[binary-encounter-Bethe (BEB) theory on Hartree-Fock orbitals with an ωB97M-V threshold] gaseous RhCp(vtms), name: (cyclopentadienyl)(vinyltrimethylsilane)rhodium (remark: not checked against measurements): ionization rate constant K_iz for Maxwellian electrons at T_e = 2 eV = 1.6e-15 m³/s, ionization rate constant K_iz for Maxwellian electrons at T_e = 3 eV = 9.3e-15 m³/s, ionization rate constant K_iz for Maxwellian electrons at T_e = 5 eV = 5e-14 m³/s, ionization rate constant K_iz for Maxwellian electrons at T_e = 10 eV = 2.4e-13 m³/s
[PW6B95-D3(BJ)//ωB97X-D3(BJ)] gas-phase protolysis MoH2(EtCp)2 + CH3OH → MoH(CH3O)(EtCp)2 + H2 (remark: the same calculation in ωB97M-V missed its lab check on activation energies): activation enthalpy ΔH‡ at 298 K for the singlet pathway from isolated reactants = 211.6 kJ/mol
[r2SCAN on HSE06 geometries] hafnon (HfSiO4), substitutional Cu impurity at the Hf site, charge +1, spin 2, about C1 symmetry, nucleus: O with 1 Si at 1.62 Å, 1 Cu at 2.06 Å and 1 Hf at 2.17 Å, 2.06 Å from the atom with the most spin (remark: a lower, rearranged state exists): ¹⁷O quadrupole coupling constant = 4.77 MHz, site spin magnetisation (Voronoi-cell integration) = 0.174 electrons
[PBEsol on r2SCAN geometries] AlN(10-10) with one NH2 on each top Al and one H on each top N, recoil ejection of NH from the surface, entire NH fragment knocked perpendicularly away from the surface, initially held by 3 N–Al bonds with its N atom 2.61 Å lower than the highest atom, lateral cell area 0.93 nm², 0 K (remark: not checked against measurements): unrelaxed removal energy of neutral NH (all atoms fixed) = 8.04 eV
[DD-PBE0 on HSE06 geometries] zinc-blende GaAs, defect pair of a substitutional N impurity at the As site and a substitutional Se impurity at the As site, charge 0, spin 1/2, about Cs symmetry, nucleus: Ga with 1 N at 2.06 Å and 3 As at 2.50 to 2.52 Å, 3.36 Å from the atom with the most spin, mean of 2 alike (remark: this charge is never the stable one; the cell is far too small for this state; the isotropic part lacks core polarization): Fermi contact term for ⁶⁹Ga = 430 MHz, dipolar hyperfine coupling T(⁶⁹Ga) (A∥ = A_iso + 2T) = 3.22 MHz
[r2SCAN ΔSCF] amorphous In-Zn oxide (In:Zn = 2:1), O atom (neighbours In at 2.11 Å (which has 4 O), In at 2.18 Å (6 O), In at 2.19 Å (5 O), In at 2.23 Å (5 O); 2.67 Å from the defect) at an O vacancy holding one H (charge -1; as H on metal; the missing O was bonded to 3 In; nearest metals In at 1.7 Å, In at 1.9 Å, In at 2.2 Å, In at 3.3 Å and In at 3.7 Å) (remark: not checked against measurements; a learned potential made the glass; it may ionize in a larger cell; metals trap two of the electrons, and in HSE06 such forms are almost never as stable as charge +1; without the cell's charged background, about 0.2 eV higher per unit of positive charge): core-electron binding energy shift ΔCEBE of O 1s from the O mean in the defect-free film = 0.15 eV
[r²SCAN] amorphous InZnO_x (In/Zn = 1/5), Zn atom (bonded to 4 O; 3.66 Å from the defect) (the lower in coupling of 2 such) at an O vacancy holding one H (charge -1; as H on metal; the missing O was bonded to 1 In and 3 Zn; nearest metals Zn at 1.9 Å, Zn at 2.0 Å, Zn at 2.1 Å, In at 2.6 Å and Zn at 3.1 Å) (remark: such values missed their lab check; a learned potential made the glass; metals trap two of the electrons, and in HSE06 such forms are almost never as stable as charge +1): ⁶⁷Zn quadrupolar coupling constant C_Q = -33.7 MHz, EFG tensor asymmetry = 0.15
[r²SCAN] substitutional F at the O site in low-density amorphous InGaZnO4 (ρ = 5.53 g/cm³), site-averaged (remark: a learned potential made the glass; not checked against measurements; some of the neutral vacancies are shallow in r2SCAN, and may ionise in a larger cell): Fermi level, counted upwards from the conduction band minimum, at which the ion takes two electrons and parts into a neutral O vacancy and a distant ion (charge +1) = 0.57 eV
[GGA-PBEsol] Nb solute atom at the [001] symmetric tilt Σ5 (210) grain boundary in face-centred cubic Ir, 0.83 nm² per solute atom (remark: only its sign in r2SCAN was checked against measurements; the fracture surfaces are metastable): ΔW_sep per solute atom (Rice-Wang), solute at the most stable site of either fracture surface, negative for embrittlement = -0.02 eV
[r2SCAN molecular dynamics] pristine Al(111) after an uptake of 29.0 H atoms nm⁻², recoil ejection of Al from the surface, kick along the outward normal to the Al atom, which has 6 Al-H and 1 Al-Al bonds to the surface and lies 1.93 Å below the highest atom, 0.83 nm² cell at 0 K, one trajectory after a recoil of 6.317 eV, the departing fragment being the kicked atoms with any ligands that hung on them, less any that have broken away: Δz_frag at t = 8.21 fs = 0.53 Å, Δz_frag at t = 17.69 fs = 1.07 Å, Δz_frag at t = 27.1 fs = 1.55 Å, Δz_frag at t = 37.51 fs = 2.04 Å, Δz_frag at t = 48.7 fs = 2.50 Å, Δz_frag at t = 65.25 fs = 3.03 Å
[DD-r2SCAN + one-dimensional multiphonon theory with HSE06 coupling] zinc-blende InP (space group F-43m), substitutional Pt impurity at the In site, net spin moment: 3 μB for charge 0, 2 μB for charge -1 (remark: the spin is unsure; from an extrapolated curve; such values missed their lab check badly, and real capture can be far faster): electron-capture cross section of the 0 charge state at 300 K, direct multiphonon process = 3.6e-20 cm²
[CCSD(T)//ωB97X-D3(BJ)] gas-phase ion-pair formation e⁻ + SbMe2(NEtMe) → SbMe(NEtMe)⁺ + CH3⁻ + e⁻ (remark: not checked against measurements): thermodynamic energy threshold E_thr at 0 K = 8.63 eV